Crystal; Symmetry; System; Functional; Remark; E − E(nonmagnetic) per 20-atom cell [eV]
MoP; P-6m2; unsupported nanowire of diameter 0.81 nm with its axis along [10-10], made, 20 atoms per unit cell, composition Mo10P10, competing magnetic state with local moments up to 0.22 μ_B summing to 0.07 μ_B; r2SCAN; partly reconstructed from the ideal cut; 0.001